Computed values

DFT (PBEsol) gives a Cd-for-In substitution in Ba₅Pt₂In (Fmmm) (on 1 of 4 sublattice sites) a density of states within about 0.4 eV of the Fermi energy of 0.781 states/eV per atom.